{"compound": "AlCu₂Nb", "space_group": "P6₃/mmc", "method": "r2SCAN-L", "density of states within about 0.2 eV of the Fermi level [states/eV per atom]": 0.328}
{"compound": "SnGaAg₂Ba", "space_group": "Imm2", "method": "r2SCAN", "density of states within about 0.2 eV of the Fermi level [states/eV per atom]": 0.398, "Drude plasma energy (mean over directions) [eV]": 4.174, "resistivity times mean free path, ρλ (mean over directions) [10⁻¹⁶ Ω m²]": 23.24}
{"compound": "CuMoHf₂", "space_group": "P4/mmm", "system": "cell parameters taken from Hf₂MoPt", "method": "HSE06", "density of states within about 0.2 eV of the Fermi level [states/eV per atom]": 0.710, "mean Fermi velocity [10⁵ m/s]": 4.762}
{"compound": "SnScMg₂", "space_group": "P4/mmm", "method": "r2SCAN+SOC", "density of states within about 0.2 eV of the Fermi level [states/eV per atom]": 0.350, "mean Fermi velocity [10⁵ m/s]": 6.753}
{"compound": "Ta₂ZrTiN₄", "space_group": "Pmm2", "method": "AM05", "density of states within about 0.2 eV of the Fermi level [states/eV per atom]": 0.359}
{"compound": "Ni₂RuW", "space_group": "I4/mmm", "method": "HSE06", "density of states within about 0.2 eV of the Fermi level [states/eV per atom]": 0.709, "mean Fermi velocity [10⁵ m/s]": 3.576}
{"compound": "IrV₅", "space_group": "Cmmm", "method": "r2SCAN+SOC", "density of states within about 0.2 eV of the Fermi level [states/eV per atom]": 0.728}
{"compound": "RhNb", "space_group": "P4/mmm", "method": "LDA", "density of states within about 0.2 eV of the Fermi level [states/eV per atom]": 0.797, "mean Fermi velocity [10⁵ m/s]": 6.252}
{"compound": "AlIn₂MgSr", "space_group": "I4̄m2", "method": "PBEsol", "density of states within about 0.2 eV of the Fermi level [states/eV per atom]": 0.271, "shear modulus (Hill average) [GPa]": 28.70, "Young's modulus (Hill average) [GPa]": 71.12, "elastic constant C11 [GPa]": 71.14, "elastic constant C12 [GPa]": 34.28, "elastic constant C13 [GPa]": 26.27}
{"compound": "Mo₅Ti", "space_group": "Cmmm", "system": "cell parameters taken from VMo₅", "method": "WC", "density of states within about 0.2 eV of the Fermi level [states/eV per atom]": 0.465}
{"compound": "AlZnRh₂", "space_group": "Fm3̄m", "system": "ε_[001] = +2%, uniaxial", "method": "LDA", "density of states within about 0.2 eV of the Fermi level [states/eV per atom]": 0.276, "mean Fermi velocity [10⁵ m/s]": 7.734, "energy relative to the unstrained cell [meV/atom]": 3.409, "uniaxial stress, positive in tension [GPa]": 4.289}
{"compound": "ZrHfCN", "space_group": "P4/mmm", "method": "r2SCAN", "density of states within about 0.2 eV of the Fermi level [states/eV per atom]": 0.222, "mean Fermi velocity [10⁵ m/s]": 9.081, "shear modulus (Hill average) [GPa]": 197.8, "Young's modulus (Hill average) [GPa]": 473.6, "elastic constant C11 [GPa]": 514.1, "elastic constant C12 [GPa]": 149.3}
{"compound": "GaEr₂La", "space_group": "P4/mmm", "method": "r2SCAN", "remark": "doubtful", "density of states within about 0.2 eV of the Fermi level [states/eV per atom]": 1.803}
{"compound": "Mg3Zr2", "space_group": "R-3m", "system": "+3% biaxial strain in the (0001) plane, other dimensions held", "method": "HSE06", "density of states within about 0.2 eV of the Fermi level [states/eV per atom]": 0.369, "energy relative to the unstrained cell [meV/atom]": 19.05, "mean in-plane stress, positive in tension [GPa]": 4.075}
{"compound": "rammelsbergite (nickel diarsenide)", "space_group": "Pnnm", "method": "r2SCAN", "density of states within about 0.2 eV of the Fermi level [states/eV per atom]": 0.377, "shear modulus (Hill average) [GPa]": 65.59, "Young's modulus (Hill average) [GPa]": 167.4, "Poisson's ratio (Hill average)": 0.276, "longitudinal speed of sound in a polycrystal [km/s]": 5.460, "transverse speed of sound in a polycrystal [km/s]": 3.038}
{"compound": "Pd₄Se", "space_group": "P4̄2₁c", "method": "LDA", "density of states within about 0.2 eV of the Fermi level [states/eV per atom]": 0.441}